Simulation summary

* pyrochlore Bi2Sn2O7 (Fd-3m): HSE lattice constant a 10.61 Å, density ρ 8.546 g/cm3, mean NN distance 2.127 Å
* triclinic C7H6N4O (P-1, No. 2): rVV10 volume per atom 10 Å^3/atom
* rhombohedral Zn2AlBiO6 (R3, No. 146): r²SCAN volume per atom 11 Å^3/atom
* triclinic BaIn (P-1, No. 2): r²SCAN Debye characteristic temperature from elastic data 139.7 K
* rhombohedral C4F6 (R-3m, No. 166): HISS computed smallest direct gap 8.513 eV
* cubic Ta7Ni (Im-3m, No. 229): r²SCAN volume per atom 17 Å^3/atom
* chalcopyrite AgGaS2 (I-42d), +0.8% biaxial strain in the (110) plane: r²SCAN direction-averaged hole mass m_h (harmonic mean) 0.530 m0, strain energy 0.830 meV per atom, mean in-plane stress (negative in compression) 0.854 GPa
* hexagonal BaGe3O4 (P-62c, No. 190): GGA-PBEsol volume per atom 17 Å^3/atom